Crystal, Space group, measured, Theory, Remark, Result
BeNbB, P-6m2, -, r2SCAN meta-GGA, -, magnetic moment 0.00 μB per atom
SrRaI3, Cmc21, -, r²SCAN+rVV10, -, volumetric mass density 5.30 g/cc; energy relative to competing phases 41 meV/atom; cohesive energy per atom 3.38 eV per atom
MoMn2Cl7, P1, -, r²SCAN+rVV10, -, V/N 23.1 A^3/atom
PdLi, P-6m2, -, DFT (PBE), -, E_form -0.44 eV per atom
CsH2AsO4, Fdd2, -, DFT (PBEsol), -, E_form -1.45 eV per atom
Fe2O3, C2/m, "Fe2O3 (R-3c): density 5.12 g/cm³ (given as specific gravity), cohesive energy 5.04 eV per atom (heats of formation)", r2SCAN meta-GGA, -, volumetric mass density 4.87 g/cc; cohesive energy per atom 5.22 eV per atom
HfZr2O6, C2/c, -, r2SCAN meta-GGA, -, magnetic moment 0.00 μB per atom
CrNb2S4, Cc, -, r²SCAN+rVV10, the magnetic order is undecided, maximum local magnetic moment 3.24 μB; magnetisation μ_0M 0.00 T; absolute spin polarisation at the Fermi level 0.0 %; energy of the lowest non-ferromagnetic order relative to the ferromagnetic state 0.0 meV per magnetic atom
W9P, Pmm2, -, DFT (PBE), -, magnetic moment 0.00 μB per atom
MoNaSi2O6, P-1, -, r2SCAN meta-GGA, -, volumetric mass density 4.09 g/cc; energy relative to competing phases 10 meV/atom; cohesive energy per atom 5.91 eV per atom
V6Ta2Zr, P-3m1, -, DFT (PBE), -, V/N 15.6 A^3/atom
MnZnS2, Pna21, -, r2SCAN meta-GGA, -, V/N 20.5 A^3/atom